Q: What does RPBE//r²SCAN+rVV10 give for the etch step (*Si)2(*SiH)SiH + CF2(g) → (*Si)(*SiH)SiH-CF2-*Si (CF2 inserting into the Si-Si back bond) on H-terminated Si(100)-(2×1), one H per dimer atom (1.18 nm² cell) (remark: r2SCAN+rVV10 missed its lab check on barriers)?
A: The activation barrier (from the adsorbed state) is 0.46 eV, the transition-state energy (relative to the separated reactants) is 0.65 eV, the reverse barrier is 1.59 eV and the overall barrier (largest rise from any state to a later one) is 0.65 eV.

Q: What does r²SCAN+rVV10 give for the reaction O-H* + Mo(C6H6)2 → O-Mo(C6H6)(C6H6·H)* on methylated amorphous SiO₂ with 2.8 × 10¹⁴ Si-CH₃/cm² and 1.4 × 10¹⁴ OH/cm² (SiOCH model) (1.45 nm² cell) (remark: this method missed its lab check on barriers; a lower path may exist; one patch of a glass that a learned potential made; the slab may have a lower form)?
A: The activation barrier (from the adsorbed state) is 1.46 eV.